First-principles data

FeAg6Cu2 in Fmmm was studied in PBEsol, where its magnetization M equals 0.3 Bohr magnetons per atom. A mercury-for-zinc substitution (Hg_Zn) (site 1 of 3) in Mg2Zn5O7 in Imm2 (1/10 substitution) was studied in PBEsol, where its substitution energy E_sub equals 2.7 eV. A carbon-for-nitrogen substitution (C_N) (site 2 of 7) in Al3B4N7 in R3m (x_C = 4.76%) was studied in PBEsol (remark: doubtful), where its net magnetic moment of the simulation cell (spin only) equals 0.337 μB and its highest spin moment of any atom equals 0.077 μB. Within SG4, a bromine-for-boron substitution (Br_B) in AlB2-type TaB2 in P6/mmm (1/16 substitution) is found to have a substitution energy E_sub of 8.9 eV. Within LDA, Se substituting for Si in chalcopyrite MgSiAs2 in I-42d (1 in 8) (remark: doubtful: it includes the strain energy of another functional's geometry) is found to have a substitution energy E_sub of 1.9 eV. Ga substituting for Cu in MnPtCu2 in I4/mmm (25% Ga) was studied in r2SCAN, where its mean density of states in a window of roughly ±0.4 eV centred on EF equals 0.282 states/eV per atom, its spin polarisation of the electronic states near the Fermi level equals -7.70 %, its net magnetic moment of the simulation cell (spin only) equals 8.426 μB and its highest spin moment of any atom equals 4.034 μB. The (001) surface of Ca3FeN3 in Cmcm (5.0 Å film) was studied in MS1, where its magnetization M equals 0.4 Bohr magnetons per atom. HfIrRhNi in Pmmm was studied in r2SCAN, where its a equals 3.761 angstrom, its b equals 3.904 angstrom and its cell parameter along the c axis equals 3.925 angstrom.